Simulation summary

gaseous SF2Cl, name: chlorodifluorosulfur by G0W0@ωB97X-D3(BJ)//ωB97X-D3(BJ) (remark: not checked against measurements) => binding energy of occupied level 7 (counted from the highest, with levels of like energy grouped) 15.7 eV, binding energy of occupied level 8 (counted from the highest, with levels of like energy grouped) 16.4 eV, binding energy of occupied level 9 (counted from the highest, with levels of like energy grouped) 16.5 eV, binding energy of occupied level 10 (counted from the highest, with levels of like energy grouped) 18.0 eV, binding energy of occupied level 11 (counted from the highest, with levels of like energy grouped) 18.6 eV, binding energy of occupied level 12 (counted from the highest, with levels of like energy grouped) 18.9 eV
amorphous indium gallium oxide with an atomic In:Ga ratio of 1:2, O atom (bonded to 1 In and 2 Ga; 2.94 Å from the defect) at an O vacancy holding one H (charge +1; as H on metal; the missing O was bonded to 1 In and 2 Ga; nearest metals Ga at 1.9 Å, In at 2.3 Å, Ga at 2.5 Å, Ga at 2.8 Å and Ga at 3.5 Å) by r²SCAN (remark: such values missed their lab check; a learned potential made the glass) => quadrupole coupling C_Q of ¹⁷O 5.21 MHz, field-gradient asymmetry η 0.08
gaseous GeH3OH by ωB97X-D3(BJ) => dipole moment 1.53 D
amorphous gallium zinc oxide with an atomic Ga:Zn ratio of 1:2, Zn atom (bonded to 4 O; 3.91 Å from the defect) at interstitial H (charge -1; as a hydroxyl; nearest metals Zn at 2.4 Å, Zn at 2.5 Å, Zn at 2.6 Å, Zn at 2.6 Å and Ga at 3.2 Å) by r²SCAN (remark: such values missed their lab check; a learned potential made the glass; metals trap two of the electrons, and in HSE06 such forms are almost never as stable as charge +1; includes a lasting rearrangement of the glass) => quadrupole coupling C_Q of ⁶⁷Zn 25.4 MHz, field-gradient asymmetry η 0.32
GaN, (Be(Ga)–Ca(Ga)) defect complex, in its lowest form at each charge by DD-r²SCAN (remark: the pair may not be bound; not checked against measurements) => relaxation volume (charge -2, Fermi level at the valence band top) 5.1 Å³, relaxation volume (charge -2, Fermi level at the conduction band bottom) -7.0 Å³, slope of the formation energy with tensile biaxial strain in the (001) plane (charge -2, Fermi level at the valence band top) -99 meV/%, slope of the formation energy with tensile strain under uniaxial stress along [100] (charge -2, Fermi level at the valence band top, minimum over orientations) -39 meV/%, slope of the formation energy with tensile strain under uniaxial stress along [100] (charge -2, Fermi level at the valence band top, maximum over orientations) -21 meV/%
polar orthorhombic (Pca21) HfO₂ with Al on 12.5% of the cation sites and W on 6.25% of the cation sites, stress-free, one quasi-random Hf26Al4W2O64 cell by HSE06 on r²SCAN+rVV10 geometries (remark: not checked against measurements) => computed band gap (counting any defect levels) 3.75 eV
AlN(0001), with OH on three in four of the top Al atoms and H2O on the rest, N atom (bonded to 2 C and Hf; accepting an H bond from O; one of 3 alike) of intact adsorbed Hf(NMe2)4, coverage 1.00 per nm² by HSE06 ΔSCF on r²SCAN+rVV10 geometries (remark: not checked against measurements; the slab has an unscreened polarization field; the surface is metastable, as it has a lower form; at best metastable, as a reacted form is lower) => core-level N 1s binding-energy shift (relative to N bonded to 2 C and Hf in gaseous Hf(NMe2)4) -0.36 eV
layered hexagonal phase of GaN containing beryllium at 25% and zirconium at 25% of the cation sites, constrained to stay flat, stress-free, one quasi-random Ga24Be12Zr12N48 cell by GGA-PBEsol (remark: the same calculation in HSE06 missed its lab check) => computed band gap (counting any defect levels) 0.91 eV